formula  space group  system  functional  result
MgZn3S3Se  Cm  -  G0W0+BSE  refractive index at 589 nm with excitons 2.397
Ba2TlPCl2  P-6m2  -0.75% uniaxial strain along [1-100]  r²SCAN  lowest optical phonon at the zone centre (negative if imaginary) 26.07 cm⁻¹
wolframite-type ScTaO4  -  +2.4% axial strain in the [010] direction  SCAN  mean electron mass 2.09 electron masses
Cd3Hg2ZnTe6  Cm  +3% biaxial strain in the (001) plane  PET-MAD-S 1.6 (machine-learned potential)  volume 35.3 Å³ per atom